| compound | space group | theory | field gradient Vzz (Te) [×10²¹ V/m²] |
|---|---|---|---|
| Zn8TeSe7 | F-43m | r2SCAN | 0.00 |